Simulation summary

WMoSi<sub>4</sub> (space group No. 67), (110) facet, slab thickness = 5.9 Å
functional: DFT-r2SCAN
density of states N(E) averaged over approximately E<sub>F</sub> ± 0.2 eV: 0.527 states/eV per atom

Cu<sub>2</sub>Al<sub>3</sub> (space group No. 139), Si<sub>Al</sub> center (next to 8 Al and 4 Cu), 1 out of 15
functional: DFT-r2SCAN
unit-cell edge length a: 2.731 Å
c: 18.36 Å
⟨d⟩ from the doped site to its 12 NNs: 2.749 Å
ΔV/V (per-atom volumes): -0.488 %

In<sub>3</sub>P<sub>2</sub>As (space group No. 156), neutral V<sub>As</sub> center, 24 atoms per supercell
functional: DFT-PBEsol
remark: doubtful: the moment doesn't fit the electron count, so bands are partly filled on this k-mesh
theoretical HOMO-LUMO energy gap ΔE<sub>HL</sub>: 0.000 eV

SnGe<sub>4</sub>SeTe<sub>4</sub> (space group No. 160), (11-20) facet, slab thickness = 4.2 Å
functional: TPSS
valence band maximum below the vacuum level: 4.50 eV

AgCuIn4 (space group I422)
functional: DFT-PBEsol
V/N: 20.4 Å³/atom

PbSn<sub>3</sub>O<sub>4</sub> (space group No. 99)
functional: rev-vdW-DF2
theoretical largest energy gap near the Fermi level: 0.719 eV
theoretical HOMO-LUMO energy gap ΔE<sub>HL</sub>: 0.719 eV

Hg<sub>3</sub>In (space group No. 59), (100) facet, slab thickness = 5.7 Å
functional: DFT-PBE
remark: doubtful
density of states N(E) averaged over approximately E<sub>F</sub> ± 0.2 eV: 0.337 states/eV per atom

NbWSe<sub>4</sub> (space group No. 187), Sb<sub>W</sub> center, 1 out of 4
functional: r2SCAN+D3(BJ)
energy of substitution: 3.65 eV

In<sub>2</sub>AlAs<sub>3</sub> (space group No. 9), (010) facet, slab thickness = 6.4 Å
functional: DFT-PBE
valence band maximum below the vacuum level: 5.06 eV

Mo<sub>2</sub>SeTe<sub>3</sub> (space group No. 31), nanosheet, 2-layer
functional: vdW-DF-C09
cleaving energy: 0.48 J/m2

InGaO<sub>3</sub> (space group No. 148), (0001) facet, slab thickness = 18.8 Å
functional: DFT-PBEsol
electron affinity (EA): 4.59 eV

GeSi<sub>9</sub> (space group No. 8), neutral Cu<sub>i</sub> center, Si-rich limit, 30-atom supercell
functional: DFT-PBEsol
formation energy E<sub>f</sub>: 1.32 eV